Computed values

According to DFT (PBEsol), rhombohedral Na2LiWO3F3 (space group No. 146) has a C44 of 25.20 GPa, a maximum zone-centre vibrational frequency of the computational cell of 926.4 cm-1, a ν (Hill average) of 0.283, a longitudinal wave speed c_L in a polycrystal of 4.323 km s⁻¹, an aggregate shear-wave velocity V_S of 2.379 km s⁻¹ and a Debye temperature derived from elastic moduli of 339.9 K.

At the HSE06 hybrid DFT level, the (100) surface of orthorhombic ZrAu3 (space group No. 59) (9.6 Å thick layer) shows an electronic DOS in a window of about ±0.2 eV centered on the Fermi energy of 0.513 states/eV per atom.

At the v2-sregTM level, the (100) surface of tetragonal CaPtPdGa2 (space group No. 129) (4.1 Å thick layer) shows a work function of 3.81 eV.

At the HSE06+D3(BJ) level, a nanosheet of monoclinic Pt3TeS2Se3 (space group No. 8) (1 layer thick) shows a calculated band gap E_g of 1.84 eV.

According to r2SCAN meta-GGA, the (010) surface of monoclinic ordered Hg0.25Zn0.75Te (space group No. 8) (4.4 Å thick layer) has a calculated smallest direct gap of 2.302 eV.

At the PET-MAD-S 1.6 (machine-learned potential) level, the (11-20) surface of hexagonal LiSrP (space group No. 194) (4.3 Å thick layer) shows a surface formation energy of 0.77 J m-2.

At the MACE-MPA-0 (machine-learned potential) level, a substitutional Fe impurity at the Ru site in orthorhombic MgRuIn2 (space group No. 63) (1/6 substitution) shows a substitution energy of 0.82 eV.

At the DFT (PBEsol) level, the (010) surface of orthorhombic ordered MgS0.5Se0.5 (space group No. 59) (21.3 Å thick layer) shows an average nearest-neighbor distance ⟨d_NN⟩ of 2.604 angstrom, a height difference between the highest and lowest nuclei in the film of 18.97 angstrom and a separation of the closest pair of atoms of 2.521 angstrom.

According to r2SCAN meta-GGA, the (010) surface of monoclinic Cu2CdGeSeTe3 (space group No. 8) (8.5 Å thick layer) has a calculated smallest direct gap of 1.067 eV.

At the PET-OMAD-S+D3(BJ) (machine-learned potential) level, monoclinic Bi2Sb2S3Te3 (space group No. 6) shows a formation enthalpy of -0.27 eV atom⁻¹.

At the DFT (PBEsol) level, a substitutional Mn impurity at the Fe site in hexagonal FeCoAs (space group No. 189) (1/9 substitution) shows an electronic DOS in a window of about ±0.4 eV centered on the Fermi energy of 0.793 states/eV per atom, a spin polarization around the Fermi energy of -57.48 %, a total spin magnetic moment of the cell of 20.35 μ_B and a largest local magnetic moment (spin contribution) of 2.943 μ_B.

At the DFT-LDA level, the neutral Al vacancy in orthorhombic Y4Zn3Al (space group No. 47) (32-atom cell, μ_i = μ_i(pure element)) (remark: doubtful: it includes the strain energy of another functional's geometry) shows an E_f of 1.76 eV.